compound & system & functional & remark & thermochemical threshold at 0 K [eV] \\
\hline
gas-phase NH₂⁺ formation via e⁻ + Nb(NH₂)₃ → Nb(NH₂)₂ + NH₂⁺ + 2e⁻ & - & PBE0-D3(BJ)//ωB97X-D3(BJ) & not checked against measurements & 14.90 \\
gas-phase electron–SiFBr collision process yielding the SiBr⁺ fragment ion, a neutral F atom and 2 free electrons & - & ωB97M-V//ωB97X-D3(BJ) & not checked against measurements & 13.44 \\
dipolar dissociation (DD) channel e⁻ + GaH(AsH₃) → H⁻ + [Ga(AsH₃)]⁺ + e⁻ (gas phase) & - & ωB97M-V//ωB97X-D3(BJ) & not checked against measurements & 7.43 \\
gas-phase electron–GeH₃(SH) collision process yielding the GeH₂(SH)⁺ fragment ion, a neutral H atom and 2 free electrons & - & r2SCAN-D4//ωB97X-D3(BJ) & not checked against measurements & 10.76 \\
gas-phase dissociative ionization e⁻ + Ga(EtCp)Me → Ga(EtCp)⁺ + CH3 + 2 e⁻ & - & PBE0-D3(BJ)//ωB97X-D3(BJ) & not checked against measurements & 8.08 \\
NCO⁻ + TaF₄ fragmentation channel in DEA to gaseous TaF₄(NCO) & - & PBE0-D3(BJ)//ωB97X-D3(BJ) & not checked against measurements & 1.18 \\
gas-phase ion-pair formation e⁻ + InEt2Cl → InEtCl⁻ + C2H5⁺ + e⁻ & - & PBE0-D3(BJ)//ωB97X-D3(BJ) & not checked against measurements & 8.49 \\
the gas-phase ion-pair formation e⁻ + Te(OH) → Te⁺ + OH⁻ + e⁻ & - & CCSD(T)//ωB97X-D3(BJ) & not checked against measurements & 9.68 \\
process MoOS(g) + e⁻ → MoO(g) + S⁺(g) + 2e⁻ & - & B2GP-PLYP-D3(BJ)//ωB97X-D3(BJ) & not checked against measurements & 15.27 \\
the gas-phase dissociative ionization e⁻ + CuS → Cu⁺ + S + 2 e⁻ & - & ωB97M-V//ωB97X-D3(BJ) & not checked against measurements & 10.66 \\
the gas-phase dissociative electron attachment e⁻ + ZnMe(NMe2) → Zn(NMe2) + CH3⁻ & - & ωB97M-V//ωB97X-D3(BJ) & not checked against measurements & 3.22 \\
process GeClI(g) + e⁻ → GeI(g) + Cl⁺(g) + 2e⁻ & - & r2SCAN-D4//ωB97X-D3(BJ) & not checked against measurements & 17.01 \\
gas-phase dissociative ionization e⁻ + Ta(NtBu)(NEtMe) → Ta(NEtMe)⁺ (rearranged) + NtBu + 2 e⁻ & - & r2SCAN-D4//ωB97X-D3(BJ) & not checked against measurements; a ground state's spin is unsure & 12.04 \\
the gas-phase dissociative electron attachment e⁻ + Rh(iPr-amd) → Rh⁻ + iPr-amd & iPr-amd: N,N'-diisopropylacetamidinato & B2GP-PLYP-D3(BJ)//ωB97X-D3(BJ) & not checked against measurements; a ground state's spin is unsure; an atom's spin-orbit lowering may be too small & 2.18 \\
gas-phase PH₃⁺ formation via e⁻ + Ru(CO)₂(PH₃) → Ru(CO)₂ + PH₃⁺ + 2e⁻ & - & r2SCAN-D4//ωB97X-D3(BJ) & not checked against measurements & 11.12 \\
gas-phase dissociative electron attachment e⁻ + ScH(vinyl)2 → ScH(vinyl)⁻ + C2H3 & - & PBE0-D3(BJ)//ωB97X-D3(BJ) & not checked against measurements & 2.85 \\
the gas-phase ion-pair formation e⁻ + Me2S → CH3SCH2⁺ + H⁻ + e⁻ & parent molecule: dimethyl sulfide & CCSD(T)//ωB97X-D3(BJ) & not checked against measurements & 10.21 \\
gas-phase DEA channel SnF₄(C₂H₄) + e⁻ → SnF₃(C₂H₄)⁻ (as loosely bound fragments) + F & - & PBE0-D3(BJ)//ωB97X-D3(BJ) & not checked against measurements & 0.50 \\
the gas-phase dissociative ionization e⁻ + AlH(tBu) → Al(tBu)⁺ + H + 2 e⁻ & - & ωB97M-V//ωB97X-D3(BJ) & not checked against measurements & 8.79 \\
gas-phase ion-pair formation e⁻ + Ru(chd)(CO)2 → Ru(chd)(CO)⁻ + CO⁺ + e⁻ & chd: 1,3-cyclohexadiene & PBE0-D3(BJ)//ωB97X-D3(BJ) & not checked against measurements & 15.17 \\
gas-phase dissociative electron attachment e⁻ + SiF(NMe2)3 → SiF(NMe2)2 + NMe2⁻ & - & r2SCAN-D4//ωB97X-D3(BJ) & not checked against measurements & 3.56 \\
the gas-phase dissociative ionization e⁻ + ZnF → Zn + F⁺ + 2 e⁻ & - & CCSD(T)//ωB97X-D3(BJ) & not checked against measurements & 20.27 \\
the gas-phase dissociative electron attachment e⁻ + MnOBr → MnO + Br⁻ & - & ωB97M-V//ωB97X-D3(BJ) & not checked against measurements; spin-contaminated & -0.03 \\
process CrO₂(g) + e⁻ → CrO(g) + O⁺(g) + 2e⁻ & - & r2SCAN-D4//ωB97X-D3(BJ) & not checked against measurements & 19.13 \\